Calculations on a (110)-oriented NbNiSn surface (#216) (slab thickness = 10.5 Å) with r²SCAN+rVV10 yield a density of states N(E) averaged over approximately EF ± 0.2 eV of 0.436 states/eV per atom.